## ZnCd3Te2Se2 (space group C2)
optB88-vdW results
remark: doubtful: it includes the strain energy of another functional's geometry
energy of mixing from Cd3ZnTe4 and Cd3ZnSe4 in the I-42m structure: 7.277 meV/atom

## Cd3ZnTe3Se (space group Cm)
DFT-HSE06 results
remark: doubtful: it includes the strain energy of another functional's geometry
energy of mixing from Cd3ZnTe4 and Cd3ZnSe4 in the I-42m structure: 7.819 meV/atom